TaNiP (tantalum nickel phosphide) [#62], (010) facet, slab thickness = 5.3 Å by r2SCAN+rVV10 -> WF 4.64 eV
Au-Al compound Au5Al, slab cut parallel to the (10-10) plane, ~13 Å thick ({11-20} of the parent hexagonal lattice), outermost Au replaced by Hg by BLYP -> WF 4.22 eV
Hf2Zr2CN(100) surface [#65], slab thickness = 11.3 Å by HSE06 -> WF 3.45 eV
MnCoGe (manganese cobalt germanide) [#194], (11-20) facet, slab thickness = 6.0 Å by PBEsol -> WF 4.78 eV
GaAl2C (gallium aluminum carbide) [#194], (10-10) facet, slab thickness = 5.3 Å by LDA -> WF 4.17 eV
HfNi6Ge6 (hafnium nickel germanide) [#191], (10-11) facet, slab thickness = 3.8 Å by PBEsol -> WF 4.70 eV
MgPdAuZn, (110) film, about 13 Å thick, with Pt for the outermost Au by PBEsol -> WF 4.37 eV
Zr2S3 [C2/m], (010) surface, 5.4 Å film by HSE06 (remark: doubtful) -> WF 4.41 eV
Y-Pd-Zn compound Y3Pd2Zn [#164], (10-10) facet, slab thickness = 12.8 Å by PBEsol -> WF 3.27 eV
YCuZn [P-62m], (10-10) surface, 18.3 Å film by HSE06 -> WF 3.19 eV
ScNi8P2 (scandium nickel phosphide) [#12], (001) facet, slab thickness = 20.2 Å by vdW-DF-cx -> WF 4.54 eV
Pd2NiTe2 (palladium nickel telluride) [#72], (010) facet, slab thickness = 16.9 Å by r2SCAN+rVV10 -> WF 4.67 eV
Pt2AuSn6 [P-31m], (10-10) surface, 17.3 Å film by r2SCAN -> WF 4.35 eV
Zr-Pd-In compound ZrPdIn2 [#63], (001) facet, slab thickness = 13.9 Å by HSE06 -> WF 4.11 eV
Nb-Ru compound NbRu3 [#139], (100) facet, slab thickness = 5.8 Å by PBEsol -> WF 4.66 eV
Cr-Ru compound Cr4Ru, slab cut parallel to the (100) plane, ~10 Å thick ({210} of the parent cubic lattice), outermost Cr replaced by W by LDA -> WF 4.60 eV